| compound | symmetry | case | theory | shear modulus (Hill average) [GPa] | Young's modulus (Hill average) [GPa] | Poisson's ratio (Hill average) | longitudinal speed of sound in a polycrystal [km/s] | transverse speed of sound in a polycrystal [km/s] | elastic Debye temperature [K] |
|---|---|---|---|---|---|---|---|---|---|
| Cs2SnGeI6 | Fm-3m | 1/1 SL | PET-OMat-S (machine-learned potential) | 7.36 | 19.35 | 0.314 | 2.499 | 1.301 | 120.5 |